With PET-OMat-S (machine-learned potential), we obtain for the (10-11) facet of Co₂Sb₃ (space group R-3c, rhombohedral) (7.9 Å thin film) a γ_surf of 0.98 J/m^2.
Calculations on the (001) surface of La3Pt3P2 (space group Cmcm) (7.7 Å film) with rev-vdW-DF2 (remark: doubtful: it includes the strain energy of another functional's geometry) yield a γ_surf of 1.38 J/m^2.
Calculations on the (001) facet of Hf₂Ni₃Cu₄ (space group C2/m, monoclinic) (6.0 Å thin film) with SG4 (remark: doubtful: it includes the strain energy of another functional's geometry) yield a γ_surf of 1.95 J/m^2.
With r2SCAN, we obtain for the (100) facet of trimanganese silicide (space group Pmmn, orthorhombic) (4.1 Å thin film) (remark: doubtful: it includes the strain energy of another functional's geometry) a γ_surf of 2.11 J/m^2.
With r²SCAN+rVV10, we obtain for the (100) facet of Pb₂OF₂ (space group P4₂/nmc, tetragonal) (16.3 Å thin film) a γ_surf of 0.50 J/m^2.
Calculations on the (001) facet of Pd₂Au (space group C2/c, monoclinic) (4.6 Å thin film) with r2SCAN yield a γ_surf of 1.26 J/m^2.
With PBEsol, we obtain for the (100) facet of BaAu₂InBi (space group I-4m2, tetragonal) (9.4 Å thin film) a γ_surf of 0.65 J/m^2.
With r²SCAN+D3(BJ), we obtain for the (001) facet of orthorhombic antiperovskite Ba₃GeO (11.2 Å thin film) a γ_surf of 0.58 J/m^2.
Calculations on the (0001) facet of TiCo₃ (space group P6₃/mmc, hexagonal) (10.3 Å thin film) with MEAM (force field) yield a γ_surf of 2.43 J/m^2.
Calculations on the (101) surface of FeCo2Al3 (space group P4/mmm) (5.4 Å film) with r2SCAN yield a γ_surf of 2.27 J/m^2.
With HISS, we obtain for the (110) facet of Rb₂ReBr₆ (space group Fm-3m, cubic) (11.1 Å thin film) (remark: not the ground state; doubtful: it includes the strain energy of another functional's geometry) a γ_surf of 0.08 J/m^2.
With rev-vdW-DF2, we obtain for the (100) facet of Sc₂Co₂Zn (space group Immm, orthorhombic) (11.8 Å thin film) (remark: doubtful: it includes the strain energy of another functional's geometry) a γ_surf of 1.83 J/m^2.
With HSE06, we obtain for the (100) facet of LaRhGe (space group I4₁md, tetragonal) (8.7 Å thin film) (remark: doubtful: it includes the strain energy of another functional's geometry) a γ_surf of 1.15 J/m^2.
Calculations on the (100) facet of HfPdGa₂ (space group Pnma, orthorhombic) (16.3 Å thin film) with HSE12s+SOC (remark: doubtful: it includes the strain energy of another functional's geometry) yield a γ_surf of 1.86 J/m^2.
Calculations on the (10-10) facet of BaRuV₂O₈ (space group P-3m1, trigonal) (9.5 Å thin film) with r²SCAN+D3(BJ)-ATM (remark: doubtful: it includes the strain energy of another functional's geometry) yield a γ_surf of 1.45 J/m^2.
Calculations on the (001) facet of Ag₄Cu (space group C2/c, monoclinic) (9.2 Å thin film) with HSE06 (remark: doubtful: it includes the strain energy of another functional's geometry) yield a γ_surf of 0.82 J/m^2.